Q: What does r²SCAN give for Sc$_\text{Hf}$ in HfO$_2$ (Pca2$_1$)?
A: The d$_{min}$(Sc–O), q = 0 is 2.11 angstrom and the off-centre displacement of the Sc atom at charge 0 is 0.14 angstrom.

Q: What does r²SCAN give for an O atom (bonded to 2 Ga and 1 Zn; to 2 Ga and 2 Zn without the defect; 3.03 Å from the defect) at an O vacancy (charge 0; the missing O was bonded to 1 In, 2 Ga and 1 Zn; nearest metals In at 1.4 Å, Ga at 1.8 Å, Zn at 2.5 Å, Ga at 2.5 Å and Ga at 3.5 Å) in amorphous multicomponent oxide with In, Ga and Zn cations in a mole ratio of 1:2:1 (remark: such values missed their lab check; a learned potential made the glass)?
A: The ¹⁷O QCC (C_Q) is 3.03 MHz and the EFG asymmetry parameter η is 0.76.

Task: estimate the transition-state theory on optB88-vdW//r²SCAN+rVV10 result for the reaction Si-H* + Ge2H6 → Si-GeH2(GeH3)* + H2 on Si$_{0.5}$Ge$_{0.5}$(100)(2×1) at 1 ML H coverage (one H on each dimer atom) (supercell area 1.22 nm², p$_{gas}$ = 10 Pa) (remark: r2SCAN+rVV10 missed its lab check on sticking probabilities; one random arrangement of the alloy; with estimated vibrations).
Answer: log k (base 10, k in s⁻¹) for the surface reaction from the adsorbed state at 250 °C -6.2

Q: What does TASK on r²SCAN+rVV10 geometries give for Mo-site-doped 2H-MoTe$_2$ (P63/mmc) with an atomic ratio Ta/(Mo + Ta) of 3.12% (4.1×10²⁰ cm⁻³) (bulk layered structure, periodically repeated neutral impurities, r2SCAN+rVV10 lattice of the pure host, spin-orbit coupling not included) (remark: the same calculation in HSE06 missed its lab check; the mass is rough, as the band is strongly mixed; the sampled k-points may miss some valleys)?
A: The hole optical mass is 1.09 mₑ and the Drude plasma frequency is 0.717 eV.

Task: estimate the PBEsol result for perovskite SrTiO$_3$ with 1 Sr replaced by Zn in a supercell of 8 formula units (stress-free, space group Amm2) (remark: not checked against measurements).
Answer: lowest Γ-point optical phonon frequency (40-atom cell, no LO-TO splitting) 44 cm^-1 and frequency of the hardest optical Γ mode in the 40-atom cell with no LO-TO correction 818 cm^-1

Q: What does B2GP-PLYP-D3(BJ)//ωB97X-D3(BJ) give for the gas-phase dissociation nPrSH → CH3CH2CH2S + H (parent molecule: 1-propanethiol) (remark: not checked against measurements)?
A: The energy required to break the bond at T = 0 K is 3.56 eV.

Q: What does one-shot HSE06 on r²SCAN+rVV10 orbitals and geometries give for a free-standing (10-10) film of 6 cation layers cut from wurtzite (P63mc) AlN (bare) (remark: not checked against measurements; the k-mesh can miss a band edge)?
A: The average bulk-based EA of the two surfaces is 1.22 eV.

Task: estimate the HSE06 result for Zr on Cl's site in free-standing monolayer ZrNCl (β) (remark: the spin is unsure; may be a broken-symmetry spin state; such sites, shapes and spins missed their lab check).
Answer: net spin magnetic moment (q = +1) 0.0 μB

Q: What does r²SCAN with HSE06 band edges give for Zr$_\text{In}$ in ZnInGaO$_4$ (R3m) (under the most favourable growth conditions for the dopant, Δμ_Zr = -5.1 eV and Δμ_In = -0.02 eV relative to the elemental phases) (remark: not checked against measurements)?
A: The defect formation energy at the valence band maximum (q = +1) is -2.27 eV and the formation energy (E$_F$ = E$_g$/2) is -0.76 eV.

Q: What does r²SCAN give for a Si dangling bond (backed by one Ge, one O and one Si) near the interface of HfO2/SiO2 on Si0.75Ge0.25(001) strained to Si (0.6 Å into the Si0.75Ge0.25 from interface 1, the upper (001) face of Si0.75Ge0.25 against SiO2, total charge 0, reaction: Si• + NH3 → Si-NH2 + H) (remark: one path at one site in one model; the bonds that change differ from those named; the released atom ends up bonded, not free; the products have a lower arrangement; not checked against measurements)?
A: The energy change from the isolated neutral dangling bond and gaseous NH$_3$ to the final state is 0.06 eV.

Q: What does LAK on r²SCAN geometries give for an O atom (bonded to 1 Ga and 2 Zn at 1.83 to 1.98 Å) in amorphous multicomponent oxide with In, Ga and Zn cations in a mole ratio of 1:3:6 (undefected host, quenched structure no. 4) (remark: such values missed their lab check; a learned potential made the glass)?
A: The ¹⁷O QCC (C_Q) is 5.36 MHz.

Q: What does PBEsol give for YPd$_2$Si (Pnma) (crystal structure from r²SCAN, lattice constants ordered c < b < a)?
A: The G/A (ballistic) across (111) is 0.248 ×10¹⁵ S/m².